Computed values

Si, S–N complex (S_Si–N_i), charge 0, spin 1/2, about Cs symmetry, nucleus: Si with 4 Si at 2.36 to 2.37 Å, 5.91 Å from the atom with the most spin, mean of 2 alike by PBEsol on HSE06 geometries (remark: the cell is far too small for this state) → atomic spin population (Voronoi partitioning) 0.010 electrons
monoclinic HfO2 (P2_1/c), Sr–W complex (Sr_Hf–W_Hf), charge +1, spin 1/2, about C1 symmetry, nucleus: Hf with 7 O at 2.02 to 2.24 Å, 3.08 Å from the atom with the most spin by PBEsol on HSE06 geometries (remark: this charge is never the stable one) → atomic spin population (Voronoi partitioning) -0.004 electrons